First-principles data

- CoNiW₂P₄ (space group P-3m1), [0001]–[1-100] shear strain: +4.5%: SevenNet-0 (machine-learned potential) elastic strain energy 7.646 meV atom⁻¹, tangential stress 4.093 GPa
- NaBaTiBiO6 (space group F-43m), -1% biaxial strain in the (001) plane: r2SCAN elastic strain energy 3.130 meV atom⁻¹, mean in-plane stress (negative in compression) -3.506 GPa
- C₁₃H₁₀N₄O₅ (space group C2), biaxially strained by -1.5% in the (010) plane: rVV10 elastic strain energy 0.546 meV atom⁻¹, mean in-plane stress (negative in compression) -0.621 GPa
- NbNi2 (space group Fd-3m), +0.8% biaxial strain in the (001) plane: PET-OMat-S (machine-learned potential) elastic strain energy 1.543 meV atom⁻¹, mean in-plane stress (negative in compression) 2.328 GPa
- MgZnSc4Se8 (space group F-43m), +1% biaxial strain in the (001) plane: r2SCAN elastic strain energy 1.115 meV atom⁻¹, mean in-plane stress (negative in compression) 0.774 GPa
- ordered Sc₀.₆In₀.₂Ga₀.₂N (space group Imm2), biaxially strained by -1.5% in the (001) plane: MACE-MPA-0 (machine-learned potential) elastic strain energy 6.961 meV atom⁻¹, mean in-plane stress (negative in compression) -6.654 GPa
- VFe2Al (space group Fm-3m), +0.5% biaxial strain in the (001) plane: r2SCAN elastic strain energy 0.874 meV atom⁻¹, mean in-plane stress (negative in compression) 2.548 GPa
- FeZnPb₂O₆ (space group R3), [0001] axis strained uniaxially by +3%: PET-OMat-S (machine-learned potential) elastic strain energy 4.776 meV atom⁻¹, axial stress under uniaxial loading (tensile positive) 3.951 GPa
- stannite Cu₂HgGeS₄ (space group I-42m), biaxially strained by -2% in the (110) plane: PBEsol elastic strain energy 6.786 meV atom⁻¹, mean in-plane stress (negative in compression) -2.821 GPa
- Mo₅Ge₃ (space group I4/mcm), [100]–[001] shear strain: +0.75%: PET-OMat-S (machine-learned potential) elastic strain energy 0.197 meV atom⁻¹, tangential stress 0.559 GPa
- Ba2MgS2Br2 (space group I4/mmm), +2.4% biaxial strain in the (001) plane: r²SCAN+D4 (remark: doubtful: the reference from which the result counts may be unsound) elastic strain energy 5.068 meV atom⁻¹
- Pt₃In₂ (space group P6₃/mmc), [1-100] axis strained uniaxially by -2%: PBEsol elastic strain energy 5.425 meV atom⁻¹, axial stress under uniaxial loading (tensile positive) -4.745 GPa
- Li₃SbS₃ (space group R-3), +2% biaxial strain in (0001), no Poisson relaxation: MACE-MPA-0 (machine-learned potential) elastic strain energy 2.937 meV atom⁻¹, mean in-plane stress (negative in compression) 1.059 GPa
- HfRuRhIn (space group P-43m), +3% biaxial strain in the (111) plane, other dimensions held: PET-OMAD-S (machine-learned potential) elastic strain energy 36.51 meV atom⁻¹, mean in-plane stress (negative in compression) 11.16 GPa
- ordered MgGe₀.₅Si₀.₅O₃ (space group Cc), [001] axis strained uniaxially by +1.2%: r2SCAN elastic strain energy 0.901 meV atom⁻¹, axial stress under uniaxial loading (tensile positive) 2.558 GPa
- ordered K₀.₅Na₀.₅SrCl₃ (space group R3), biaxially strained by -2.4% in the (10-10) plane: PET-OMAD-S (machine-learned potential) elastic strain energy 2.777 meV atom⁻¹, mean in-plane stress (negative in compression) -0.611 GPa
- Pt7Cu (space group Fm-3m), +1% uniaxial strain along [111]: MEAM (force field) elastic strain energy 0.927 meV atom⁻¹, axial stress under uniaxial loading (tensile positive) 2.005 GPa
- A15 Ta₃Au, [110] axis strained uniaxially by +1.2%: CHGNet 0.3.0 (machine-learned potential) elastic strain energy 0.805 meV atom⁻¹, axial stress under uniaxial loading (tensile positive) 1.229 GPa
- Sb4Te3 (space group R-3m), -3% uniaxial strain along [11-20]: LDA (remark: doubtful: it relaxed to a cell whose proportions differ from the given one's by over 8%) elastic strain energy 4.918 meV atom⁻¹, axial stress under uniaxial loading (tensile positive) -1.611 GPa
- PtPdSi (space group Amm2), [100] axis strained uniaxially by +3%: PET-OMat-S (machine-learned potential) elastic strain energy 4.019 meV atom⁻¹, axial stress under uniaxial loading (tensile positive) 3.061 GPa
- MnCoPd₂Ni₂ (space group P2/m), [010] axis strained uniaxially by +0.75%: HSE06 (remark: doubtful) elastic strain energy 0.376 meV atom⁻¹, axial stress under uniaxial loading (tensile positive) 1.137 GPa
- Nb₂PtPd₃ (space group Pmm2), biaxially strained by -1.5% in the (100) plane: PET-OMAD-S (machine-learned potential) elastic strain energy 7.041 meV atom⁻¹, mean in-plane stress (negative in compression) -4.745 GPa
- Bi5SbS4Te5 (space group P3m1), -1% biaxial strain in the (0001) plane: r²SCAN+D3(BJ) elastic strain energy 1.644 meV atom⁻¹, mean in-plane stress (negative in compression) -0.853 GPa
- NaHSe (space group P21/m), +2.25% shear strain between [001] and [010]: r2SCAN elastic strain energy 0.198 meV atom⁻¹, tangential stress 0.150 GPa